Calculated properties

Task: estimate the Boltzmann equation in PET-OMat, on a structure that the potential relaxed and DFT didn't result for La2NiO4 [P4_2/ncm, No. 138] (temperature: 300).
Answer: mean lattice thermal conductivity at 300 K by the Boltzmann equation in a learned potential 2.09 W/(m K), lattice thermal conductivity in its best direction at 300 K by the Boltzmann equation in a learned potential 2.12 W/(m K), lattice thermal conductivity in its worst direction at 300 K by the Boltzmann equation in a learned potential 2.08 W/(m K), ratio of the best direction's lattice thermal conductivity to the worst's at 300 K by the Boltzmann equation in a learned potential 1.02, mean lattice thermal conductivity with one isotope of each element at 300 K by the Boltzmann equation in a learned potential 2.09 W/(m K) and mean width of the phonons, as a share of their frequency, at 300 K by the Boltzmann equation in a learned potential 6.12 %

Task: estimate the Boltzmann equation in PET-MAD, on a structure that the potential relaxed and DFT didn't result for LaRh3O6 [C2/m, No. 12] (temperature: 300).
Answer: mean lattice thermal conductivity at 300 K by the Boltzmann equation in a learned potential 19.27 W/(m K), lattice thermal conductivity in its best direction at 300 K by the Boltzmann equation in a learned potential 29.86 W/(m K), lattice thermal conductivity in its worst direction at 300 K by the Boltzmann equation in a learned potential 5.87 W/(m K), ratio of the best direction's lattice thermal conductivity to the worst's at 300 K by the Boltzmann equation in a learned potential 5.08, mean lattice thermal conductivity with one isotope of each element at 300 K by the Boltzmann equation in a learned potential 19.28 W/(m K) and mean width of the phonons, as a share of their frequency, at 300 K by the Boltzmann equation in a learned potential 0.74 %

Q: What does Boltzmann equation in PET-MAD, on a structure that the potential relaxed and DFT didn't give for CsYO2 [P6_3/mmc, No. 194] (temperature: 300)?
A: The mean lattice thermal conductivity at 300 K by the Boltzmann equation in a learned potential is 7.94 W/(m K), the lattice thermal conductivity in its best direction at 300 K by the Boltzmann equation in a learned potential is 9.36 W/(m K), the lattice thermal conductivity in its worst direction at 300 K by the Boltzmann equation in a learned potential is 5.08 W/(m K), the ratio of the best direction's lattice thermal conductivity to the worst's at 300 K by the Boltzmann equation in a learned potential is 1.84, the mean lattice thermal conductivity with one isotope of each element at 300 K by the Boltzmann equation in a learned potential is 7.94 W/(m K) and the mean width of the phonons, as a share of their frequency, at 300 K by the Boltzmann equation in a learned potential is 2.33 %.

Task: estimate the Boltzmann equation in PET-MAD, on a structure that the potential relaxed and DFT didn't result for KAuAl2Te4 [I4_1/acd, No. 142] (temperature: 300).
Answer: mean lattice thermal conductivity at 300 K by the Boltzmann equation in a learned potential 0.35 W/(m K), lattice thermal conductivity in its best direction at 300 K by the Boltzmann equation in a learned potential 0.42 W/(m K), lattice thermal conductivity in its worst direction at 300 K by the Boltzmann equation in a learned potential 0.31 W/(m K), ratio of the best direction's lattice thermal conductivity to the worst's at 300 K by the Boltzmann equation in a learned potential 1.36, mean lattice thermal conductivity with one isotope of each element at 300 K by the Boltzmann equation in a learned potential 0.35 W/(m K) and mean width of the phonons, as a share of their frequency, at 300 K by the Boltzmann equation in a learned potential 5.24 %